Computed values

formula  symmetry  system  method  remark  result
Cl at the coherent interface of Ir(111) with Ru(0001)  -  one solute atom per 0.77 nm², matched at 1:1 surface cells, rotated by 0°, Ru strained by 0.5% and 0.5%  RPBE  the same calculation in r2SCAN missed its lab check; an idealized interface, with no sites tried inside the Ru; the conductor would break within itself first  Δ(2γ_int) per solute atom in the Rice-Wang model, solute on the Ru fracture surface (negative = embrittling) -6.05 eV
clean (110) surface of RuAl  -  C atom (in CH3; bonded to 3 H, and to 2 Ru of the surface) of reacted SiHMe3 (split into C2H6Si (on Ru), H (on Ru) and CH3 (on Ru)), θ = 1.00 nm⁻²  RPBE ΔSCF on r²SCAN+rVV10 geometries  not checked against measurements; other products may be lower  core-level C 1s binding-energy shift (relative to C bonded to 3 H and Si in gaseous SiHMe3, after adding the adsorbate-free surface's work function) -1.50 eV
gas-phase dissociation TeH(vinyl) → Te(vinyl) + H  -  -  ωB97M-V//ωB97X-D3(BJ)  not checked against measurements  bond dissociation energy at 0 K 2.63 eV
amorphous In-Ga-Zn-O (In:Ga:Zn = 4:2:3)  -  In atom (bonded to 5 O; 3.85 Å from the defect) at interstitial H (charge -1; as H on metal; nearest metals In at 1.9 Å, In at 2.1 Å, In at 3.0 Å, Zn at 3.3 Å and Ga at 3.6 Å)  LAK on r²SCAN geometries  such values missed their lab check, which had only other elements; a learned potential made the glass; usually not the lowest form at this charge; the sign means little, as η is near 1  ¹¹⁵In quadrupolar coupling constant C_Q 83 MHz
gaseous AlMe(PH3)⁻  -  doublet, anion of: methyl(phosphine)aluminium  ωB97X-D3(BJ)  more diffuse functions might bind the anion more; the ion is at best metastable  r(Al-C) 2.075 Å; r(Al-P) 2.485 Å; ∠C–Al–P 89 degrees
amorphous InGaZnO4 of low density (5.24 g/cm³)  -  H atom (neighbours In at 1.85 Å (which has 4 O), In at 2.12 Å (5 O); nearest O at 2.62 and 2.64 Å) at interstitial H (charge -1; as H on metal; nearest metals In at 1.9 Å, In at 2.1 Å, Ga at 3.1 Å, Zn at 3.3 Å and Zn at 3.5 Å)  HSE06 on r²SCAN geometries  such values missed their lab check, which had only other elements; a learned potential made the glass; usually not the lowest form at this charge  ²H QCC (C_Q) 0.058 MHz; electric-field-gradient (EFG) asymmetry η 0.07
cubic Rh  Fm3̄m  oxygen atoms inserted at random interstitial positions, c = 5.8/100 per lattice site, no phonons, direction-averaged  r²SCAN + Kubo-Greenwood on PBEsol geometries  not checked against measurements  ρ0 21.9 μΩ·cm; specific residual resistivity of the defects ρ0/c 3.8 μΩ cm per % of sites
interstitial H at the coincidence interface of Si-terminated CoSi2(111) with Ti(0001)  -  one solute atom per 0.86 nm², matched at 7:12 surface cells, rotated by 10.9°, Ti strained by -2.2% and -2.2%  r²SCAN  this method missed its lab check; an idealized interface, with no sites tried inside the Ti; the partner has distorted; the fracture surfaces are metastable; the host has moments that may be an artifact; the interface was relaxed in a higher electronic state; the conductor would break within itself first  effect of solute on work of separation, per solute atom, Rice-Wang (positive = cohesion-enhancing, negative = embrittling), CoSi₂-side fracture surface carrying the solute 0.35 eV; change in ideal work of separation per unit area on solute segregation, solute remaining on the CoSi₂ surface 0.07 J/m²
H2 adsorbed on β-Si3N4(0001) with 6.0 F and 6.0 NH per nm²  -  coverage 0.67 per nm², intact  r²SCAN+rVV10  -  shortest nonbonded distance from H of the adsorbed species to F of the substrate surface 2.59 Å; maximum change in H–H bond length upon adsorption 0.003 Å
amorphous AlF₃  -  reaction Al* + 3 F* + PMe3(g) → Al vacancy + AlF3(PMe3)(g) at a top Al atom (originally bonded to 5 F), lateral cell area of 1.39 nm²  rev-vdW-DF2//r²SCAN+rVV10  not checked against measurements; one site of one small amorphous model  overall reaction energy per atom removed 2.18 eV
•N≡Ga3 center near the Si₃N₄ interface with polar Al₀.₂₅Ga₀.₇₅N surfaces  -  0.9 Å into the Al0.25Ga0.75N from interface 2, the N face, (000-1), of Al0.25Ga0.75N against Si3N4, total charge 0, reaction: N-H + H′2 → N-H′ + HH′  r²SCAN+rVV10  one path at one site in one model; an end point may not be fully relaxed; the path dips below its end; not checked against measurements  reaction energy, ΔE 0.00 eV
amorphous Si2N2O with 1.7 NH2, 3.4 OH and 3.4 NH per nm²  -  etch step (*NH)(*O)SiF2 + HCl(g) → (*O)SiClF2···*NH2 (HCl adding across the Si-N back bond; once the site has reacted with 1 HF), at the Si that starts bonded to F at 1.58, F at 1.60, O at 1.62 and N at 1.68 Å, 1.18 nm² cell  HSE06-D3(BJ)//r²SCAN+rVV10  one patch of a glass that a learned potential made; one site of one small amorphous model; other bonds change too; the saddle covers only a later part of the step; the surface is metastable, as it has a lower form  calculated electronic band gap of the thin slab in the transition structure, with surface states included 5.16 eV
amorphous indium zinc oxide with an atomic In:Zn ratio of 1:3  -  O atom (neighbours Zn at 1.96 Å (which has 3 O), Zn at 1.98 Å (4 O), Zn at 2.05 Å (4 O), Zn at 2.18 Å (4 O); 2.46 Å from the defect) at an O vacancy (charge +1; the missing O was bonded to 4 Zn; nearest metals Zn at 1.9 Å, Zn at 2.1 Å, Zn at 2.3 Å, Zn at 2.4 Å and Zn at 3.4 Å)  LAK on r²SCAN geometries  not checked against measurements; a learned potential made the glass; the structure isn't a minimum in HSE06; it may ionize in a larger cell; this form is never the stable one in HSE06  ¹⁷O isotropic hyperfine coupling constant -70.3 MHz; smallest-magnitude principal value of the ¹⁷O hyperfine tensor -62.7 MHz; intermediate-magnitude principal component of the oxygen-17 hyperfine interaction -63.0 MHz; ¹⁷O hyperfine tensor eigenvalue of greatest magnitude -85.1 MHz
the reaction CH3NC(CH3)(O)O* → CH3C(O)O* + CH3N* on Cu(111)  -  -  harmonic transition-state theory on optB88-vdW//rev-vdW-DF2  the same calculation in rev-vdW-DF2 missed its lab check on barriers  log10 of the forward rate coefficient in s⁻¹ at 200 °C 9.4; log10 of the forward rate coefficient in s⁻¹ at 300 °C 10.1; log10 of the forward rate coefficient in s⁻¹ at 400 °C 10.6; log₁₀(k_−1/s⁻¹), reverse step, per site with θ = 1 for each reacting adsorbate, T = 300 °C -3.1
gas-phase dissociative electron attachment e⁻ + AuMe(N2) → Au(N2) + CH3⁻  -  -  r²SCAN-D4//ωB97X-D3(BJ)  not checked against measurements; a ligand is only loosely held, with no true bond  reaction threshold energy from thermochemistry at 0 K 3.53 eV
CCN(ads) → CN(ads) + C(ads) on Si-terminated TaSi₂(101̄2)  -  -  r²SCAN+rVV10//rev-vdW-DF2  not checked against measurements; the surface itself rearranges  ΔEr (each adsorbed species calculated separately) 0.78 eV
orthorhombic SrMgPt  Pnma  after r2SCAN structural relaxation, unit cell with b < a < c  r²SCAN + spin-orbit coupling + Boltzmann transport with a constant mean free path  not checked against measurements  transverse orbital magnetoresistance Δρ/ρ at Bλ = 100 T nm (averaged over three axes) 3.3 %; transverse orbital magnetoresistance Δρ/ρ at Bλ = 1000 T nm (averaged over three axes) 71 %; three-axis-averaged longitudinal orbital magnetoresistance at Bλ = 100 T·nm 0.62 %; three-axis-averaged longitudinal orbital magnetoresistance at Bλ = 1000 T·nm 10 %
Σ73 (830)[001] symmetric tilt grain boundary in fcc Ir  -  -  r²SCAN  -  nearest-neighbor Ir-Ir distance (shortest) 2.36 Å
argutite (GeO₂)  -  Si incorporated on the Ge sublattice, charge state 0, defect concentration 1×10²⁰ cm⁻³, orientational average  r²SCAN + T-matrix and Boltzmann transport  this method missed its lab check  lattice thermal conductivity κL at 300 K for a boundary mean free path of 20 nm 14.3 W/m-K; lattice thermal conductivity κL at 300 K for a boundary mean free path of 100 nm 26.0 W/m-K; lattice thermal conductivity κL at 300 K for a boundary mean free path of 1000 nm 40.2 W/m-K
Sn in place of Al at the 180° domain wall on (11-20) in wurtzite AlN  -  the armchair inversion boundary, charge +1, one defect per 107 Å² of wall  PBEsol on r²SCAN+rVV10 geometries  not checked against measurements; uncorrected for its images' field, which can attract the wall  defect-to-DW binding energy (positive means attraction) -0.003 eV; energy difference between the two domains (absolute value) 0.000 eV
amorphous In-Ga-Zn oxide (In:Ga:Zn = 1:3:2)  -  defect-free  r²SCAN ΔSCF  such values missed their lab check; a learned potential made the glass  change in the mean binding-energy difference O 1s less In 3d (relative to crystalline In2O3, highest of 6 quenched samples) 0.42 eV; 1σ scatter of the shift in mean BE(O 1s) − mean BE(In 3d) over 6 quenched structures 0.12 eV; change in the mean binding-energy difference O 1s less Zn 2p (relative to crystalline ZnO, mean over 6 quenched samples) -0.24 eV; change in the mean binding-energy difference O 1s less Zn 2p (relative to crystalline ZnO, lowest of 6 quenched samples) -0.33 eV; change in the mean binding-energy difference O 1s less Zn 2p (relative to crystalline ZnO, highest of 6 quenched samples) -0.14 eV; 1σ scatter of the shift in mean BE(O 1s) − mean BE(Zn 2p) over 6 quenched structures 0.08 eV
an extra Na atom in silicon-rich hydrogenated amorphous silicon nitride (SiN:H) with 13% H  -  charge 0, mean over cells  r²SCAN+rVV10 on r²SCAN geometries  not checked against measurements; the glass is a bond-switching model; charge or spin leaves the guest in some cells; a lower path may be missing  ΔE‡ for 10 Å migration from the lowest-energy site 2.53 eV
reactant complex (RC) of the oxidative addition PtCl₂(CO)(g) + CH₃OH(g) → PtH(CH₃O)Cl₂(CO)(g)  -  singlet spin state  PW6B95-D3(BJ)//ωB97X-D3(BJ)  not checked against measurements  enthalpy at 298 K with respect to the infinitely separated reactants -140.7 kJ/mol
bare Ru(0001)  -  ordered monolayer of the thiol C6H6S (R-SH → RS* + ½ H2, R = phenyl), 4.54 molecules per nm², 2 per cell  r²SCAN+rVV10 on rev-vdW-DF2 geometries  not checked against measurements  average reaction energy per adsorbate (uncoated surface and gas as reference, negative = favourable) -2.65 eV; WF of the uncoated surface 5.16 eV